Calculated properties

## ZnO, S_O–Na_Zn pair, charge 0, spin 1/2, about C3v symmetry, nucleus: Na with 4 O at 2.13 to 2.54 Å and 1 S at 2.60 Å, part of the defect, 2.6 Å from the atom with the most spin
HSE results
remark: this charge is never the stable one
sodium-23 electric quadrupole coupling constant eQV_zz/h: 7.69 MHz
electric field gradient asymmetry parameter: 0.00
site spin magnetisation (Voronoi-cell integration): 0.028 electrons
net s-electron spin within the atom's projector augmented-wave sphere: -0.001 electrons
p-projected spin magnetization within the atom's PAW sphere: 0.003 electrons

## InP, point defect Na_In, charge -1, spin 1/2, about C3v symmetry, nucleus: Na with 4 P at 2.66 to 2.79 Å, part of the defect, 2.79 Å from the atom with the most spin
r²SCAN on HSE06 geometries results
sodium-23 electric quadrupole coupling constant eQV_zz/h: 2.36 MHz
site spin magnetisation (Voronoi-cell integration): 0.050 electrons

## MgO, H_i–Na_Mg pair, charge -1, spin 1/2, about C3v symmetry, nucleus: Na with 1 H at 1.84 Å and 6 O at 2.18 to 2.30 Å, part of the defect, 1.84 Å from the atom with the most spin
HSE results
remark: this charge is never the stable one
sodium-23 electric quadrupole coupling constant eQV_zz/h: -0.82 MHz
electric field gradient asymmetry parameter: 0.00
site spin magnetisation (Voronoi-cell integration): 0.002 electrons
p-projected spin magnetization within the atom's PAW sphere: 0.002 electrons